Computed values

- intermetallic Zr₂Zn in I4/mmm: RPBE (remark: −1.66 eV on another face) OH adsorption energy (RPBE) -1.966 eV
- intermetallic HfZn₃ in P6₃/mmc, (101̄0) slab, slab: large: RPBE OH adsorption energy (RPBE) -0.52 eV
- Er2Mn2O7 in Fd-3m, (211) surface: RPBE OH adsorption energy (RPBE) -0.51 eV, OOH adsorption energy (RPBE) 2.68 eV, ΔE_OH* − ΔE_OOH* calculated with RPBE -3.187 eV
- TaRhSi in Pnma, slab: large: RPBE OH adsorption energy (RPBE) -1.27 eV
- magnesium hafnium nitride (MgHf₄N₅) in I4/m, (001) slab, slab: large: RPBE OH adsorption energy (RPBE) -1.57 eV
- platinum telluride (PtTe) in R3̄m, (0001) slab: RPBE OH adsorption energy (RPBE) 1.03 eV, OOH adsorption energy (RPBE) 4.31 eV, ΔE_OH* − ΔE_OOH* calculated with RPBE -3.278 eV
- magnesium indium nitride (Mg₆In₂N) in P4/mmm: RPBE OH adsorption energy (RPBE) -1.49 eV, Cl adsorption energy (RPBE) -1.97 eV, RPBE adsorption energy difference ΔE_Cl − ΔE_OH -0.487 eV
- Nb3GaC2 in P63/mmc, (0001) surface, slab: large: RPBE OH adsorption energy (RPBE) -1.604 eV
- ErRhSn in P-62m, (11-21) surface, slab: large: RPBE OH adsorption energy (RPBE) -1.32 eV